DFT results

Au4InSn5 in Immm; r2SCAN meta-GGA; electrons per atom (filled shells, Sn 5s): 1.7; band centre from the Fermi level (filled shells, Sn 5s): -7.02 eV; electrons per atom (filled shells, Sn 5p): 2.5; band centre from the Fermi level (filled shells, Sn 5p): -3.29 eV
Ti₂CoPt₉ in P4/mmm; r2SCAN meta-GGA; states at Fermi level with spin-orbit coupling: 0.59 per eV per atom; cohesive energy with spin-orbit coupling: 5.68 eV/atom